DFT results

At the MGGAC level, Sc3In3Sb2Te4 [P-1] shows a mean density of states in a window of roughly ±0.4 eV centred on E$_{F}$ of 0.254 states/eV per atom.